Simulation summary

Calculations on MoNb6Pd (I4/mmm) with r2SCAN meta-GGA yield a crystal density of 9.108 g/cm^3, an average nearest-neighbor distance of 2.812 Å, a cell parameter a of 4.598 Å, a unit cell dimension c of 13.11 Å and a mean distance between the molybdenum site and the 14 closest atoms of 2.998 Å.

When CaIn2S4 (spinel, Fd-3m) is measured, the density is 4.1 g/cm³. Calculations on calcium indium sulfide (CaIn2S4) (Cccm) with r2SCAN meta-GGA yield a crystal density of 3.857 g/cm^3, an average nearest-neighbor distance of 2.530 Å, a cell parameter a of 6.544 Å, a b-axis lattice constant of 10.21 Å, a unit cell dimension c of 10.26 Å and a mean distance between the indium site and the 4 closest atoms of 2.494 Å.

With r2SCAN meta-GGA, we obtain for LuScAl2O6 (R3) a crystal density of 6.184 g/cm^3, an average nearest-neighbor distance of 1.924 Å, a cell parameter a of 5.143 Å, a unit cell dimension c of 13.01 Å, an average distance from Sc to its 6 nearest neighbors of 2.145 Å and an average distance from Al to its 6 nearest neighbors of 1.911 Å.

With r2SCAN meta-GGA, we obtain for YAlH6 (R-3m) a crystal density of 2.939 g/cm^3, an average nearest-neighbor distance of 1.782 Å, a cell parameter a of 4.305 Å, a unit cell dimension c of 12.88 Å and a mean distance between the aluminum site and the 6 closest atoms of 1.692 Å.